First-principles data

Task: estimate the HSE06 on r2SCAN geometries result for InSb (F-43m) with Si on 6.25% of the In sites (9.0×10²⁰ cm⁻³) (periodic array of neutral dopants, at the undoped r2SCAN+rVV10 lattice, no spin-orbit coupling) (remark: this method missed its lab check; the sampled k-points may miss some valleys).
Answer: upward shift of the absorption onset energy (pristine host, same electron density, uniform neutralising background) 1.192 eV, optical mass of the pristine host at the same free-electron density with compensating jellium 0.199 m_e and unscreened plasma energy E_p of the undoped host with an equal conduction-electron density on a uniform positive background 2.50 eV

Task: estimate the rev-vdW-DF2 result for the band of the bend of OH bonded to Si (mixed with the Si-O stretch of OH bonded to Si; one mode per cell) at the reacting site before the step O-Hf(OMe)3* → O-HfH(OMe)2* + H2C=O (earlier: Hf(OMe)4 monomer binds at O-H and loses OMe as MeOH) on hydroxylated α-cristobalite SiO2(101) (single silanols, 4.9 OH/nm²) (1.6 nm² cell) (remark: such values missed their lab check in r2SCAN+rVV10).
Answer: harmonic vibrational frequency 882 1/cm